Computed values

tetragonal ordered Al0.25In0.25Ga0.5As (space group P-4m2), superlattice period 1 + 1 by DFT-PBEsol → D_calc 5.012 g/cc, mean distance to the closest neighbouring atom 2.482 Å, cell length a 4.081 Å, lattice parameter c 11.56 Å, mean separation ⟨d⟩ between indium and its 4 closest neighbors 2.602 Å, mean separation ⟨d⟩ between aluminum and its 4 closest neighbors 2.469 Å
PbSnF2I2 (space group P4mm) by rev-vdW-DF2 → mean atomic volume 26 Å³ per atom
hexagonal ordered Mo0.5W0.5SeTe (space group P-6m2), superlattice period 1 + 1 by PBE+D3(BJ) → heat of formation -0.3 eV atom⁻¹
tetragonal ordered InNa0.5Li0.5O (space group P4/mmm), superlattice period 1 + 1 by TPSS (remark: doubtful: the k-mesh, or the interpolation on it, may be too coarse) → density of states within about 0.4 eV of the Fermi energy 0.205 states/eV per atom
orthorhombic ordered CsI0.5Br0.5 (space group Pmma), superlattice period 4 + 4 by DFT-PBEsol → electron band mass 0.31 m₀
PtSe2, sheet, two layers, parallel, Se over a deeper Se by HSE06@PBE → calculated VBM–CBM gap 0.5 eV
monoclinic MgZnPI (space group Pm), superlattice period 1 + 1 by WC → electron band mass 0.18 m₀
monoclinic Al3Ga3P2As2Sb2 (space group Pm), superlattice period 1 + 1 by DFT-PBEsol → heat of formation -0.3 eV atom⁻¹
TaSe2, 2D form, bilayer, 180° twist, Se on top of Ta by DFT-PBE → density of states within about 0.2 eV of the Fermi energy 0.802 states/eV per atom
hexagonal ZrClF (space group P63/mmc) by DFT-PBEsol → density of states within about 0.4 eV of the Fermi energy 0.825 states/eV per atom
ZnHgS2 (space group P3m1) by DFT-PBEsol → electron band mass 0.07 m₀
TaS2, sheet, two layers, parallel, S over S by rev-vdW-DF2 → density of states within about 0.2 eV of the Fermi energy 0.517 states/eV per atom, bilayer binding energy 0.272 J m⁻²